| Crystal | Symmetry | Case | Method | Remark | Result | experimental value |
|---|---|---|---|---|---|---|
| trigonal In5AlP5Sb | P3m1 | neutral indium antisite on the phosphorus site (site 2 of 5), 48-atom simulation cell, with respect to the elemental phases | mBEEF | doubtful: it includes the strain energy of another functional's geometry | defect formation energy 2.81 eV | - |
| Ti2NbRu3 | - | film with its surfaces parallel to the (110) planes, slab thickness ca. 9 Å, Miller indices {110} in the underlying cubic lattice, Ir substitution at the outermost Ru positions | HISS | - | vacuum work function 4.78 eV | - |
| orthorhombic La2CoPtGe4 | Amm2 | (1 1 0)-oriented surface, 7.6 Å slab | DFT-PBEsol | - | magnetic moment 0.04 μB/atom | - |
| tetragonal CsKPdH4 | I-4m2 | rubidium substituting for cesium, 1/4 substitution | r2SCAN+D3(BJ) | - | calculated max. energy gap near EF 2.899 eV; calculated HOMO-LUMO energy gap ΔEHL 2.899 eV | - |
| cubic Zr4O | Pm-3m | carbon substituting for oxygen, 1/7 substitution | DFT-PBEsol | - | energy of substitution 4.11 eV | - |
| β-Nb2C | P-31m | Sr substituting for Nb, 1 in 18 | DFT (r2SCAN) | - | energy of substitution 4.80 eV | - |
| monoclinic Ca8Ga2Si | C2/m | (1 1 0)-oriented surface, 9.9 Å slab | BEEF-vdW | doubtful: it includes the strain energy of another functional's geometry | surface formation energy 0.69 J/m2 | - |
| monoclinic In7GaSe8 | Cm | atomically thin sheet, 1L | rVV10 | - | cleavage energy 0.33 J/m2 | - |
| triclinic HfCu8In3 | P1 | neutral copper antisite on the indium site (next to 12 Cu and 4 In), 36 atoms/cell | HSE03 | - | DOS within ~0.4 eV of EF 0.187 states/eV per atom | - |
| orthorhombic NaCdAs | Pnma | (0 0 1)-oriented surface, 8.0 Å slab | hybrid DFT (HSE06) | doubtful: it includes the strain energy of another functional's geometry | surface formation energy 0.46 J/m2 | - |
| triclinic CsVSSe2 | P-1 | - | DFT-PBEsol | - | DOS within ~0.2 eV of EF 0.388 states/eV per atom; spin polarization near the Fermi level -46.27 %; isotropic shear modulus μ (Hill approximation) 9.16 GPa; aggregate Young's modulus Y (VRH) 23.44 GPa; maximum site-projected spin moment 0.429 μ_B; ν_VRH 0.280 | - |
| Zr2Si | I4/mmm | - | SG4 | doubtful: it includes the strain energy of another functional's geometry | ΔHf -0.79 eV atom⁻¹ | Zr2Si (tetragonal, I4/mcm): formation enthalpy -208.5 kJ/mol, or -0.7203 eV/atom |
| tetragonal Ni6SiS2 | I4mm | (1 0 0)-oriented surface, 3.5 Å slab | hybrid DFT (HSE06) | - | vacuum work function 4.90 eV | - |
| NbNi8 | - | film with its surfaces parallel to the (100) planes, slab thickness ca. 11 Å, Miller indices {110} in the underlying cubic lattice, Co substitution at the outermost Ni positions | DFT-PBEsol | - | DOS within ~0.2 eV of EF 1.193 states/eV per atom; spin polarization near the Fermi level -56.63 %; maximum site-projected spin moment 1.865 μ_B | - |
| Ti2Pd2In | P4/mbm | (100) surface, 3.7 Å film | hybrid DFT (HSE06) | doubtful: it includes the strain energy of another functional's geometry | surface formation energy 1.59 J/m2 | - |
| Zn8SSeTe6 | Pmm2 | neutral Te vacancy (site 1 of 3), 32-atom cell | DFT (r2SCAN) | - | calculated max. energy gap near EF 1.609 eV; calculated HOMO-LUMO energy gap ΔEHL 1.609 eV | - |